DFT results

When a slab model of the (110) surface of AlPt (about 9 Å thick, with silicon in place of the outermost aluminum) is calculated with PBEsol, the mean nearest-neighbour (NN) spacing is 2.574 Å, the thickness excluding van der Waals radii is 6.434 Å and the separation between a replacement atom and the closest atom in the rest of the thin film is 2.593 Å. When the GaIn2P2Sb(010) surface [Imm2] (18.8 Å thick film) is calculated with HSE06, the mean nearest-neighbour (NN) spacing is 2.477 Å, the film thickness (nucleus to nucleus) is 17.01 Å and the separation of the closest pair of atoms is 2.371 Å. When the (001) surface of Ba7Sb4O [C2/m] (9.7 Å film) is calculated with HSE06, the mean nearest-neighbour (NN) spacing is 3.129 Å, the film thickness (nucleus to nucleus) is 8.455 Å and the separation of the closest pair of atoms is 2.425 Å. We ran HSE06 on the SnK2Br4(100) surface [C2/m] (6.2 Å thick film) and found that its mean nearest-neighbour (NN) spacing is 3.065 Å, its film thickness (nucleus to nucleus) is 3.948 Å and its separation of the closest pair of atoms is 3.014 Å. We ran r²SCAN on the SnHf5Sb2(101) surface [I4/mcm] (12.5 Å thick film) and found that its mean nearest-neighbour (NN) spacing is 2.889 Å, its film thickness (nucleus to nucleus) is 10.89 Å and its separation of the closest pair of atoms is 2.844 Å. We ran HSE06 on the Cd3BeS2Te2(11-20) surface [R3m] (6.3 Å thick film) and found that its mean nearest-neighbour (NN) spacing is 2.404 Å, its film thickness (nucleus to nucleus) is 5.148 Å and its separation of the closest pair of atoms is 1.982 Å. When the Hg2CdSSe2(100) surface [Cmc21] (6.4 Å thick film) is calculated with HSE06, the mean nearest-neighbour (NN) spacing is 2.569 Å, the film thickness (nucleus to nucleus) is 4.531 Å and the separation of the closest pair of atoms is 2.563 Å. When the (001) surface of K2TlBr3 [Immm] (7.0 Å film) is calculated with HSE06, the mean nearest-neighbour (NN) spacing is 3.298 Å, the film thickness (nucleus to nucleus) is 4.746 Å and the separation of the closest pair of atoms is 3.249 Å.